DFT results

Nb8Ru, (101) film, approx. thickness: 9 Å, orientation: {310} (parent cubic basis) | vdW-DF3-opt1 | near-Fermi-level density of states (DOS, window half-width ≈ 0.2 eV): 1.025 states/eV per atom